At the r2SCAN+rVV10 level, the erbium iron iodide Er7FeI12 (R-3) shows an other spins edge below the valence band top of 0.12 eV and an other spins edge above the conduction band bottom of 0.13 eV.

At the r2SCAN+U level, perovskite EuFeO3 shows an other spins edge below the valence band top of 0.09 eV and an other spins edge above the conduction band bottom of 2.51 eV.

According to r2SCAN+U, MgCr2Ge4O12 (C2) has an other spins edge below the valence band top of 1.10 eV and an other spins edge above the conduction band bottom of 0.42 eV.

At the r2SCAN+U level, the cesium sodium manganese fluoride Cs2NaMnF6 (I4/mmm) shows an other spins edge below the valence band top of 1.74 eV and an other spins edge above the conduction band bottom of 2.15 eV.

At the r2SCAN level, AmB4O8 (C2/c) shows an other spins edge below the valence band top of 0.35 eV and an other spins edge above the conduction band bottom of 2.19 eV.

At the r2SCAN+rVV10 level, Rb2PuS3 (C2/m) shows an other spins edge below the valence band top of 0.51 eV and an other spins edge above the conduction band bottom of 1.32 eV.

At the r2SCAN+U level, the rubidium potassium plutonium oxide Rb4KPu3O12 (I4/m) shows an other spins edge below the valence band top of 0.44 eV and an other spins edge above the conduction band bottom of 0.36 eV.

According to r2SCAN+rVV10, the sodium lanthanum uranium selenide Na3LaU2Se6 (C2/m) has an other spins edge below the valence band top of 2.23 eV and an other spins edge above the conduction band bottom of 0.36 eV.

According to r2SCAN+U+rVV10, the rubidium magnesium chromium chloride RbMgCrCl6 (P312) has an other spins edge below the valence band top of 0.36 eV and an other spins edge above the conduction band bottom of 1.29 eV.

At the r2SCAN+U level, the barium neptunium plutonium oxide Ba4NpPu3O12 (R-3) shows an other spins edge below the valence band top of 0.13 eV and an other spins edge above the conduction band bottom of 1.01 eV.

At the r2SCAN level, the barium hafnium ruthenium oxide BaHfRuO6 (P312) shows an other spins edge below the valence band top of 0.74 eV and an other spins edge above the conduction band bottom of 0.68 eV.

At the r2SCAN+rVV10 level, CrTeBr (P3m1) shows an other spins edge below the valence band top of 0.47 eV and an other spins edge above the conduction band bottom of 1.01 eV.

According to r2SCAN+rVV10, Cs2Ac2PaS6 (C2/m) has an other spins edge below the valence band top of 2.27 eV and an other spins edge above the conduction band bottom of 0.08 eV.

According to r2SCAN+U, the strontium vanadium fluoride Sr2VF7 (P2_1/c) has an other spins edge below the valence band top of 2.80 eV and an other spins edge above the conduction band bottom of 1.20 eV.

At the r2SCAN+U level, the potassium lead neptunium chloride KPbNpCl6 (P-31c) shows an other spins edge below the valence band top of 1.76 eV and an other spins edge above the conduction band bottom of 0.54 eV.

At the r2SCAN+U level, K2PuCl4F2 (P-1) shows an other spins edge below the valence band top of 0.40 eV and an other spins edge above the conduction band bottom of 0.99 eV.

According to r2SCAN, the calcium scandium protactinium sulfide CaSc2PaS6 (R3) has an other spins edge below the valence band top of 1.88 eV and an other spins edge above the conduction band bottom of 0.13 eV.

At the r2SCAN+U level, KZn2NpCl8 (R-3) shows an other spins edge below the valence band top of 0.97 eV and an other spins edge above the conduction band bottom of 0.81 eV.

At the r2SCAN+U level, TlV(SO4)2 (P-3) shows an other spins edge below the valence band top of 1.25 eV and an other spins edge above the conduction band bottom of 1.30 eV.

According to r2SCAN+U, MnPtSbO6 (Pc) has an other spins edge below the valence band top of 0.46 eV and an other spins edge above the conduction band bottom of 0.73 eV.

According to r2SCAN+rVV10, C8H8CuN6O4 (P2_1/c) has an other spins edge below the valence band top of 0.66 eV and an other spins edge above the conduction band bottom of 0.10 eV.

At the r2SCAN+U level, the cesium rubidium neptunium fluoride CsRb2NpF8 (I-4m2) shows an other spins edge below the valence band top of 1.03 eV and an other spins edge above the conduction band bottom of 1.32 eV.

According to r2SCAN+U, Cs2LiUCl6 (Fm-3m) has an other spins edge below the valence band top of 3.21 eV and an other spins edge above the conduction band bottom of 0.55 eV.

At the r2SCAN+rVV10 level, C6H14Cl2CuN6O4 (P2_1/c) shows an other spins edge below the valence band top of 0.73 eV and an other spins edge above the conduction band bottom of 2.92 eV.